Calculated properties

When a primary knock-on tellurium atom in antimony telluride (tetradymite structure, bonded to 6 Sb, 140-atom cell at 0 K, at r2SCAN+rVV10's lattice, kicked along [0.61 -1 0.39 -0.08], 37° from pointing at a bonded neighbour, on a line that passes 1.6 Å from the Te atom 4.0 Å ahead, one trajectory after a recoil of 20.6 eV) is calculated with RPBE on r2SCAN geometries (remark: not checked against measurements), the energy stored in the relaxed damage is 1.92 eV.
When a primary knock-on arsenic atom in GaInAs2 (CuAu-ordered zinc blende structure, bonded to 2 Ga and 2 In, 144-atom cell at 0 K, kicked along [0.53 -1 -0.79], 57° from pointing at a bonded neighbour, on a line that passes 1.5 Å from the In atom 4.7 Å ahead, one trajectory after a recoil of 11.9 eV) is calculated with DFT-r2SCAN (remark: not checked against measurements), the energy stored in the relaxed damage is 6.18 eV.
We ran DFT-r2SCAN on a primary knock-on silicon atom in silica (α-quartz structure, bonded to 4 O, 180-atom cell at 0 K, kicked about 3° off [10-10], 50° from pointing at a bonded neighbour, on a line that passes 1.0 Å from the O atom 4.0 Å ahead, one trajectory after a recoil of 35.7 eV) (remark: not checked against measurements) and found that its energy stored in the relaxed damage is 6.28 eV.
We ran DFT-r2SCAN on a recoiling O atom in InGaZnO4 (layered, Ga/Zn-ordered structure, axes b < a < c, bonded to 3 In and 1 Zn, 182-atom cell at 0 K, kicked about 3° off [100], 60° from pointing at a bonded neighbour, on a line that passes 0.9 Å from the In atom 3.9 Å ahead, one trajectory after a recoil of 14.3 eV) (remark: not checked against measurements; may depend on the k-points and the cell's size) and found that its energy stored in the relaxed damage is 6.14 eV.
We ran DFT-r2SCAN on a primary knock-on nitrogen atom in boron nitride (space group F-43m) (bonded to 4 B, 184-atom cell at 0 K, kicked along [-0.2 -1 -0.57], 29° from pointing at a bonded neighbour, on a line that passes 0.8 Å from the B atom 1.4 Å ahead, one trajectory after a recoil of 35.7 eV) (remark: not checked against measurements) and found that its energy stored in the relaxed damage is 14.61 eV.
When a primary knock-on oxygen atom in hafnium oxide (monoclinic baddeleyite structure, axes a < b < c, β = 99°, bonded to 3 Hf, 192-atom cell at 0 K, kicked along [1 -0.98 0.34], 17° from pointing at a bonded neighbour, on a line that passes 0.6 Å from the Hf atom 2.0 Å ahead, one trajectory after a recoil of 42.8 eV) is calculated with DFT-r2SCAN (remark: not checked against measurements), the energy stored in the relaxed damage is 5.05 eV.
We ran r2SCAN molecular dynamics on a primary knock-on antimony atom in gallium antimonide (space group F-43m) (bonded to 4 Ga, 144-atom cell at 0 K, kicked along [-0.2 -1 -0.57], 29° from pointing at a bonded neighbour, on a line that passes 1.3 Å from the Ga atom 2.3 Å ahead) (remark: not checked against measurements) and found that its energy stored in the relaxed damage (after a recoil of 14.3 eV) is 4.07 eV.
We ran HSE06 on r2SCAN geometries on a primary knock-on tungsten atom in tungsten diselenide (2H polytype, bonded to 6 Se, 150-atom cell at 0 K, at r2SCAN+rVV10's lattice, kicked along [-1 0.5 0.5 0.29], 24° from pointing at a bonded neighbour, on a line that passes 1.0 Å from the Se atom 2.3 Å ahead, one trajectory after a recoil of 35.7 eV) (remark: not checked against measurements) and found that its energy stored in the relaxed damage is 14.94 eV.
We ran RPBE on r2SCAN geometries on a primary knock-on antimony atom in aluminum antimonide (space group F-43m) (bonded to 4 Al, 144-atom cell at 0 K, kicked along [-0.2 -1 -0.57], 29° from pointing at a bonded neighbour, on a line that passes 1.3 Å from the Al atom 2.3 Å ahead, one trajectory after a recoil of 17.2 eV) (remark: not checked against measurements) and found that its energy stored in the relaxed damage is 3.88 eV.
When a primary knock-on indium atom in indium phosphide (space group F-43m) (bonded to 4 P, 144-atom cell at 0 K, kicked about 3° off [-1-1-1], 68° from pointing at a bonded neighbour, on a line that passes 2.2 Å from the P atom 4.4 Å ahead, one trajectory after a recoil of 10.9 eV) is calculated with DFT-r2SCAN (remark: not checked against measurements), the energy stored in the relaxed damage is 5.48 eV.
We ran RPBE on r2SCAN geometries on a primary knock-on aluminum atom in aluminum arsenide (space group F-43m) (bonded to 4 As, 144-atom cell at 0 K, kicked along [0.34 0.92 -1], 49° from pointing at a bonded neighbour, on a line that passes 1.0 Å from the Al atom 3.9 Å ahead, one trajectory after a recoil of 9.95 eV) (remark: not checked against measurements) and found that its energy stored in the relaxed damage is 4.70 eV.
When a primary knock-on silicon atom in disilicon dinitride oxide (sinoite structure, axes c < b < a, bonded to 3 N and 1 O, 200-atom cell at 0 K, kicked about 3° off [001], 12° from pointing at a bonded neighbour, on a line that passes 0.2 Å from the Si atom 4.8 Å ahead, one trajectory after a recoil of 22.6 eV) is calculated with HSE06 on r2SCAN geometries (remark: not checked against measurements), the energy stored in the relaxed damage is 8.81 eV.
When a primary knock-on gallium atom in gallium nitride (space group P63mc) (wurtzite structure, bonded to 4 N, 192-atom cell at 0 K, kicked about 3° off the line of one of its bonds, towards that neighbour, 3° from pointing at a bonded neighbour, 108° from the c axis, on a line that passes 0.1 Å from the N atom 1.9 Å ahead, one trajectory after a recoil of 27.1 eV) is calculated with DFT-r2SCAN (remark: not checked against measurements), the energy stored in the relaxed damage is 14.16 eV.